{"formula": "AgInTe2", "sg": "I-42d", "case": "(101) surface", "xc": "DFT (r2SCAN)", "surface energy [J/m²]": 0.3}